Calculated properties

Mg7SiN6 [Ibam, No. 72]
functional: the RPA on formation and cohesion (on r2SCAN's orbitals)
E_coh (RPA): 4.00 eV per atom
formation energy from exact exchange plus RPA correlation (EXX+RPA): -0.95 eV per atom

Li4(OH)3Br [P21/m, No. 11]
functional: the RPA on formation and cohesion (on r2SCAN's orbitals)
E_coh (RPA): 3.64 eV per atom
formation energy from exact exchange plus RPA correlation (EXX+RPA): -1.71 eV per atom

ScCo4Ge6 [I-42m, No. 121]
functional: the RPA on formation and cohesion (on r2SCAN's orbitals)
E_coh (RPA): 4.29 eV per atom

hexagonal antiperovskite Ba3SbN
functional: the RPA on formation and cohesion (on r2SCAN's orbitals)
E_coh (RPA): 3.60 eV per atom
formation energy from exact exchange plus RPA correlation (EXX+RPA): -1.02 eV per atom

Cu3AsO4 [I-42m, No. 121]
functional: the RPA on formation and cohesion (on r2SCAN's orbitals)
E_coh (RPA): 3.63 eV per atom

Si2Se [Cmcm]
functional: the RPA on formation and cohesion (on r2SCAN's orbitals)
E_coh (RPA): 3.97 eV per atom
formation energy from exact exchange plus RPA correlation (EXX+RPA): -0.21 eV per atom

MoSi2-type Ti2Zn
functional: the RPA on formation and cohesion (on r2SCAN's orbitals)
E_coh (RPA): 3.61 eV per atom

MgPdAu4 [C2/m, No. 12]
functional: the RPA on formation and cohesion (on r2SCAN's orbitals)
E_coh (RPA): 3.34 eV per atom
formation energy from exact exchange plus RPA correlation (EXX+RPA): -0.32 eV per atom